{"compound": "Al3Fe2", "space_group": "P-3m1", "method": "DFT (r2SCAN)", "remark": "not the ground state; without LO-TO splitting", "maximum zone-center phonon frequency (no LO-TO splitting) [cm^-1]": 400}
{"compound": "STe4Zn5", "space_group": "Imm2", "method": "Stillinger-Weber (force field)", "remark": "without LO-TO splitting", "maximum zone-center phonon frequency (no LO-TO splitting) [cm^-1]": 411}